[DFT-r2SCAN] N vacancy plus H close to the interface between Si₃N₄ and a polar face of GaN, 1.2 Å into the amorphous Si3N4 from interface 1, the Ga face, (0001), of GaN against Si3N4 (remark: one site in one model; the passivant doesn't stay bonded at the defect; the same calculation in HSE06 missed its lab check): (+2/0) charge transition level above the VBM of GaN = 1.50 eV
[DFT-r2SCAN] O vacancy with added NH near the interface of Al2O3 on GaN(0001), 0.8 Å into the amorphous Al2O3 from interface 1, the Ga face, (0001), of GaN against Al2O3 (remark: one site in one model; one charge is only metastable; the glass itself may hold the carrier; the same calculation in HSE06 missed its lab check): (+1/0) charge transition level above the VBM of GaN = -0.68 eV
[TASK] a Ga vacancy with added 3 H near the interface of Al2SiO5 on GaN(0001), 3.5 Å into the GaN from interface 1, the Ga face, (0001), of GaN against Al2SiO5 (remark: one site in one model; includes a wider rearrangement of the stack; an unsure charge correction; its depth differs with its charge; the same calculation in HSE06 missed its lab check): (+6/+5) charge transition level above the VBM of GaN = 0.37 eV, (+5/0) charge transition level above the VBM of GaN = 0.39 eV
[HISS] Ga vacancy near the interface of SiO₂ on polar GaN, 3.3 Å into the GaN from interface 1, the Ga face, (0001), of GaN against SiO2 (remark: one site in one model; the defect moves or rebonds away from this site; the same calculation in HSE06 missed its lab check): (+4/+3) charge transition level above the VBM of GaN = 0.20 eV, (+3/+2) charge transition level above the VBM of GaN = 1.08 eV, (+3/0) charge transition level above the VBM of GaN = 0.95 eV, (+2/0) charge transition level above the VBM of GaN = 0.88 eV